Task: estimate the PET-OMAD-S (machine-learned potential) result for Ag2CdSiSTe3 [Cm].
Answer: frequency of the lowest Γ-point optical mode (negative values denote imaginary frequencies) 27.81 cm-1

Q: What does r²SCAN+rVV10 give for VWS2Te2 [P3m1] (on the lattice of NbWS2Te2)?
A: The frequency of the lowest Γ-point optical mode (negative values denote imaginary frequencies) is 19.79 cm-1.

Q: What does rVV10 give for NiO2F2 [P-1] (-1.2% uniaxial strain along [010])?
A: The frequency of the lowest Γ-point optical mode (negative values denote imaginary frequencies) is 147.8 cm-1.

Task: estimate the LDA result for Lu2SSe2 [Immm].
Answer: frequency of the lowest Γ-point optical mode (negative values denote imaginary frequencies) 71.49 cm-1

Task: estimate the SevenNet-l3i5 (machine-learned potential) result for NaMg4SbBi2 [P4/mmm].
Answer: frequency of the lowest Γ-point optical mode (negative values denote imaginary frequencies) -63.12 cm-1

Q: What does r²SCAN give for Ta2VMnCo2 [C2/m] (remark: doubtful)?
A: The frequency of the lowest Γ-point optical mode (negative values denote imaginary frequencies) is 116.2 cm-1.

Q: What does r²SCAN give for La3BiAs2 [Immm]?
A: The frequency of the lowest Γ-point optical mode (negative values denote imaginary frequencies) is 65.36 cm-1.

Task: estimate the HSE06 result for V2IrC [R3m] (+1% uniaxial strain along [11-20], other dimensions held).
Answer: frequency of the lowest Γ-point optical mode (negative values denote imaginary frequencies) 130.8 cm-1

Q: What does GGA-PBEsol give for copper indium sulfide [R3m]?
A: The frequency of the lowest Γ-point optical mode (negative values denote imaginary frequencies) is 43.45 cm-1, the direction-averaged lattice contribution to the thermal conductivity at 300 K is 5.008 W/m-K, the 300 K lattice thermal conductivity (LTC) transverse to the c axis is 6.073 W/m-K and the mean κ_lat of the monoisotopic crystal at T = 300 K is 5.038 W/m-K.
Measurements on CuInS2 (chalcopyrite, I-42d) find a thermal conductivity of 0.037 W/(cm K).

Q: What does vdW-DF give for YFI2 [P63/mmc] (+1.5% biaxial strain in the (11-20) plane)?
A: The frequency of the lowest Γ-point optical mode (negative values denote imaginary frequencies) is 21.39 cm-1.

Task: estimate the r²SCAN result for RuPt2Al4 [R-3m] (+2% uniaxial strain along [0001], other dimensions held).
Answer: frequency of the lowest Γ-point optical mode (negative values denote imaginary frequencies) 94.23 cm-1

Q: What does MACE-MPA-0 (machine-learned potential) give for Cd2SnPbGe2P2As2 [P1] (+0.8% biaxial strain in the (100) plane)?
A: The frequency of the lowest Γ-point optical mode (negative values denote imaginary frequencies) is 28.70 cm-1.

Task: estimate the GGA-PBEsol result for TiHgSe2 [R3m].
Answer: frequency of the lowest Γ-point optical mode (negative values denote imaginary frequencies) 15.03 cm-1

Q: What does GGA-PBEsol give for RuRhCdSn [F-43m] (on the lattice of RuRhZnSn)?
A: The frequency of the lowest Γ-point optical mode (negative values denote imaginary frequencies) is 196.5 cm-1.

Task: estimate the MEAM (force field) result for Co3Ni [Pm-3m] (at 3 GPa).
Answer: frequency of the lowest Γ-point optical mode (negative values denote imaginary frequencies) 213.0 cm-1

Task: estimate the GGA-PBEsol result for Ba2IrZnO6 [Fm-3m] (+1% biaxial strain in the (001) plane) (remark: not the ground state).
Answer: frequency of the lowest Γ-point optical mode (negative values denote imaginary frequencies) 89.55 cm-1

Q: What does GGA-PBEsol give for Zr2NbC2N [I4/mmm]?
A: The frequency of the lowest Γ-point optical mode (negative values denote imaginary frequencies) is 180.6 cm-1.

Task: estimate the PET-OMat-S+D3(BJ) (machine-learned potential) result for HgMg3Se3Te [P3m1] (+2.4% biaxial strain in the (11-20) plane, other dimensions held).
Answer: frequency of the lowest Γ-point optical mode (negative values denote imaginary frequencies) 24.83 cm-1

Q: What does r²SCAN give for spinel cadmium aluminate (+4.5% shear strain between [110] and [001])?
A: The frequency of the lowest Γ-point optical mode (negative values denote imaginary frequencies) is 140.3 cm-1, the average high-frequency dielectric constant is 3.452 and the direction-averaged n(0) is 1.858.

Task: estimate the GGA-PBEsol result for In2GaN3 [Cmc21].
Answer: frequency of the lowest Γ-point optical mode (negative values denote imaginary frequencies) 68.27 cm-1, direction-averaged lattice contribution to the thermal conductivity at 300 K 52.62 W/m-K and mean κ_lat of the monoisotopic crystal at T = 300 K 54.12 W/m-K

Task: estimate the N12 result for HfRuRhGa [F-43m].
Answer: frequency of the lowest Γ-point optical mode (negative values denote imaginary frequencies) 168.5 cm-1

Task: estimate the GFN1-xTB (tight binding) result for GaAl2BAs4 [Amm2].
Answer: frequency of the lowest Γ-point optical mode (negative values denote imaginary frequencies) 16.28 cm-1

Q: What does r²SCAN give for K2Na2OSe [P4mm] (+1.6% biaxial strain in the (100) plane)?
A: The frequency of the lowest Γ-point optical mode (negative values denote imaginary frequencies) is -48.12 cm-1, the average high-frequency dielectric constant is 3.386 and the direction-averaged n(0) is 1.840.

Task: estimate the MACE-MPA-0+D3(BJ) (machine-learned potential) result for BaCaSe2 [P63/mmc].
Answer: frequency of the lowest Γ-point optical mode (negative values denote imaginary frequencies) 51.95 cm-1